DFT-PBEsol run on 211 MAX phase vanadium aluminum carbide, Al-site Cr (Cr_Al), x_Cr = 12.5% finished: cell parameter a = 2.869 Å, unit-cell parameter c = 13.04 Å, average bond length at the dopant site (12 nearest neighbors) = 2.787 Å, atomic volume change ΔΩ/Ω0 = -0.502 %